First-principles data

At the HISS level, threefold-coordinated Si atom bonded to two Si and one O, close to the interface of HfO₂/SiO₂ on Si(001) (0.6 Å into the Si from interface 1, the upper (001) face of Si against SiO2, total charge 0, reaction: Si• + HCl → Si-Cl + H) (remark: one path at one site in one model; the released atom ends up bonded, not free; not checked against measurements) shows an E_IS − E(DB⁰) − E(HCl, gas) of 0.72 eV, an energy of the transition state with respect to the neutral dangling bond plus free HCl of 1.32 eV and a reaction energy for infinitely separated reactants and products of 0.61 eV.